compound & theory & remark & result & experimental value \\
\hline
film of trigonal Co$_2$AlSi$_2$(11-20) on tetragonal MgF$_2$(110) & r2SCAN+rVV10 with HSE06 band edges & this method failed a lab check: a barrier's change between two metals on one substrate & electron Schottky barrier 2.57 eV; hole Schottky barrier 7.06 eV & - \\
film of orthorhombic CuTe(001) on orthorhombic SiSe$_2$(100) & r2SCAN+rVV10 with HSE06 band edges & this method failed a lab check: a barrier's change between two metals on one substrate & electron Schottky barrier 1.04 eV; hole Schottky barrier 1.62 eV & - \\
Cd(0001) on CaF2(110) (fluorite structure) & r2SCAN+rVV10 with HSE06 band edges & - & electron Schottky barrier 4.08 eV & - \\
Pt(001) on AlN(11−20) (wurtzite structure) & r2SCAN+rVV10 with HSE06 band edges & - & electron Schottky barrier 3.35 eV & Pt on AlN: Schottky barrier for electrons = 0.9 eV (film, 293 K, apparent barrier, ideality factor 5.5, Si-doped n-type, 2 nm GaN cap, forward I-V) \\
Ti$_3$SiC$_2$/AlSb(001) metal-semiconductor junction & r2SCAN with HSE06 band edges & this method failed a lab check: a barrier's change between two contacts on one III–V crystal; this method failed a lab check: a barrier's change between two nitrides or other such compounds on Si or Ge & electron Schottky barrier 0.90 eV; hole Schottky barrier 0.67 eV & - \\
film of hexagonal MoP(10-10) on monoclinic Sc$_2$Si$_2$O$_7$(110) & r2SCAN+rVV10 with HSE06 band edges & this method failed a lab check: a barrier's change between two metals on one substrate & electron Schottky barrier 2.39 eV; hole Schottky barrier 4.00 eV & - \\
Co(0001) deposited on rock salt-type KBr(110) & r2SCAN+rVV10 with HSE06 band edges & - & electron Schottky barrier 2.18 eV & - \\
Au(111) deposited on scheelite-type HfGeO$_4$(112) & r2SCAN+rVV10 with HSE06 band edges & - & electron Schottky barrier 3.40 eV & - \\